Calculated properties

When the (010) surface plane of InGaAlAs$_3$ [Imm2] (6.2 Å film) is calculated with PBE, the surface energy σ is 0.60 J/m^2.